Computed values

Compound & Space group & System & Functional & Remark & Result \\
\hline
nickel ditelluride & R-3m & - & rVV10 & - & N(E) within ~0.2 eV of EF 0.673 states/eV per atom; mean Fermi speed 4.371 10⁵ m/s \\
Cs4PRb2Sb & P-6m2 & - & r2SCAN & - & cell volume per atom 49 Å³ per atom \\
InN5Sc4 & I4/m & (001) in-plane biaxial strain of +1.5% & r2SCAN & - & directional harmonic mean hole mass ⟨1/mh*⟩⁻¹ 0.448 m0; strain energy Es 6.035 meV/atom; average of the two in-plane principal stresses (tension taken as positive) 5.608 GPa \\
Hf3PdCoPtAl3 & P-6 & - & PBEsol & - & N(E) within ~0.2 eV of EF 0.468 states/eV per atom \\
SSb4Sc5 & I4/m & - & SOGGA & - & N(E) within ~0.2 eV of EF 0.294 states/eV per atom \\
As2CuK4Rb & R-3m & at the lattice parameters of RbK4CuSb2 & AK13 & - & theoretical energy band gap 2.7 eV \\
CoCuSb & F-43m & - & optPBE-vdW & - & cell volume per atom 17 Å³ per atom \\
Nb3Pt2W3 & Pmm2 & - & PBEsol & without LO-TO splitting & highest-frequency Γ mode without LO–TO splitting 304 cm-1 \\
CoGe2NiSc & I-4m2 & - & PBEsol & - & cell volume per atom 15 Å³ per atom \\
CsHg2Te4Tl & I222 & - & DD-r2SCANH & - & theoretical Eg (direct) 1.954 eV \\
Al3Hf4Ti & Fmmm & - & SevenNet-l3i5 (machine-learned potential) & - & formation energy per atom -0.3 eV per atom \\
C32H34N2O2S2 & P-1 & at 3 GPa & HSE06+D3(BJ) & doubtful: the cell isn't fully relaxed & electron effective mass 1.72 m0 \\